First-principles data

We ran r2SCAN meta-GGA on the Si-Cl pair (Si on Mo's site and Cl on Mo's site) in Mo [Im-3m] (108-site supercell, 3.15 Å apart, on lattice sites 2.73 Å apart, sharing no host neighbours) and found that its shortest Cl-Mo distance is 2.43 Å and its displacement of Cl off the lattice site is 0.47 Å.